DFT results

Crystal; Symmetry; Case; Method; Remark; Energy of formation [eV/atom]
orthorhombic tantalum niobium germanide (Ta2NbGe6); C222; -; RPBE; doubtful: it includes the strain energy of another functional's geometry; -0.20
Fe3CoNi3; Imm2; -; MACE-MPA-0 (machine-learned potential); -; 0.01
NaScHgCd; P4mm; -; PET-OMat-S (machine-learned potential); -; -0.22
rhombohedral zinc bismuth selenide (ZnBi2Se4); R-3m; -; PBE+D3(BJ); -; -0.40
Ge2SSe; P21/m; -; PET-MAD-S 1.6 (machine-learned potential); doubtful: it includes the strain energy of another functional's geometry; -0.21
cubic perovskite SnCsCl3; -; -; WC; doubtful: it includes the strain energy of another functional's geometry; -1.48
HgGeCl6; -; ultrathin sheet; PBE+D3; doubtful: it includes the strain energy of another functional's geometry; -0.70
cubic rhenium telluride (ReTe2); Pa-3; -; DFT (PBEsol); doubtful: it includes the strain energy of another functional's geometry; 0.21